First-principles data

K2PbIn2O6 (C2/m) by DFT (r2SCAN) -> r2SCAN-calculated ε_inf 3.59
B2 ScAl (Pm-3m) by DFT (r2SCAN) -> spectral width of the hyperbolic region 0.00 eV, CIE 1976 lightness (L*) 82, minimum plasma energy over polarizations 3.66 eV
dirubidium telluride (P6_3/mmc) by hybrid DFT (HSE06) -> calculated bandgap energy 2.18 eV [expt.: Rb2Te (phase not stated): band gap = 3.3 eV]
CdZnGe2O6 (C2/c) by a calculation of effective masses (r²SCAN on HSE06's structure, without spin-orbit coupling) -> abs(Ev↑ − Ev↓) 0.00 eV
Mn2CaN2 (P-3m1) by r²SCAN+rVV10 -> V/N 12.5 Å³/atom
ScAgS2 (P-3m1) by G0W0 with spin-orbit coupling -> calculated bandgap energy 2.09 eV
BaNiO2 (Cmcm) by r²SCAN+U -> crystal density 6.03 g cm⁻³, E_compound − E_competing phases 22 meV per atom
CdPb2F6 (Immm) by DFT (r2SCAN) -> magnetic moment per atom 0.00 μ_B/atom
Al5Pt3Si (Imm2) by DFT (PBEsol) -> E_form -0.83 eV atom⁻¹
SnGaAgSe4 (I-4) by r²SCAN+rVV10 -> magnetic moment per atom 0.00 μ_B/atom
Ir2KP2 (I4/mmm) by DFT (r2SCAN) -> maximum zone-center phonon frequency without the nonanalytic correction 427 1/cm, wavenumber of the softest optical phonon 93 1/cm, frequency of K vibrating in phase with its periodic images 101 1/cm
ZrHgCu2Se4 (I-42m) by DFT (r2SCAN) -> conduction-band effective mass 0.56 m_e
Li2Ti4N5 (P-3m1) by DFT (PBEsol) -> V/N 9.0 Å³/atom
Al2Pt5Y (I4/mmm) by DFT (PBEsol) -> λ⟨ω²⟩ 46 meV², electron-phonon-coupling-weighted log-average phonon energy 12.3 meV
Sn2Ga2K (I4/mmm) by DFT (r2SCAN) -> magnetic moment per atom 0.00 μ_B/atom
PtCaP (P-6m2) by r²SCAN, from the optical spectrum -> Drude plasma frequency 5.44 eV
vacancy-ordered double perovskite cesium hexachloroplatinate(IV) by r²SCAN with spin-orbit coupling -> r²SCAN spin-splitting energy ΔE at the CBM 0.000 meV, r²SCAN spin-splitting energy ΔE at the VBM 0.000 meV, r²SCAN linear spin-splitting constant α_CBM 0.00 eV Å, linear-in-k spin-splitting parameter of the valence band edge from r²SCAN 0.00 eV Å, ΔE_valley (VBM, r2SCAN) 0.000 meV
BaBeP (P-6m2), wavelength: 800, thickness: 10 by PBEsol, for the best-conducting or the mean polarisation -> lowest plasmon energy ħω_p (highest-conductivity or averaged polarization) 11.30 eV
Sr2SBr2 (P-3m1) by DFT (PBEsol) -> electron–phonon contribution to dE_g/dT near 300 K (lattice held fixed) -0.722 meV/K, ε∞ (PBEsol) 3.6, ε0 (PBEsol) 7.2, average polar phonon energy (PBEsol) 28 meV
BaSr3Cu8O16 (P-4) by DFT (r2SCAN) -> crystal density 5.61 g cm⁻³, E_compound − E_competing phases 15 meV per atom, cohesive energy 4.45 eV atom⁻¹
Fe2TbB2 (I4/mmm) by DFT (PBEsol) -> V/N 11.9 Å³/atom
TlSbCl6 (R-3) by r²SCAN+rVV10 -> magnetic moment per atom 0.00 μ_B/atom
AuBa (Fm-3m) by DFT (r2SCAN) -> crystal density 7.54 g cm⁻³, E_compound − E_competing phases 31 meV per atom, cohesive energy 3.49 eV atom⁻¹, electronic DOS g(EF) 0.64 per eV per atom
RhBiS (P2_13) by r²SCAN+D4 -> E_form -0.52 eV atom⁻¹